{"formula": "Ca6Se3O2", "sg": "C2/m", "case": "+1% biaxial strain in the (001) plane", "xc": "PET-MAD-S 1.6 (machine-learned potential)", "lowest q = 0 optical phonon frequency ν_opt (minus sign if imaginary) [cm^-1]": 70.85}
{"formula": "Pt5In", "sg": "P-62m", "case": "-1.6% biaxial strain in the (0001) plane", "xc": "PET-OMat-S (machine-learned potential)", "E_strain [meV atom⁻¹]": 7.402, "average in-plane normal stress (+ tensile, − compressive) [GPa]": -4.777}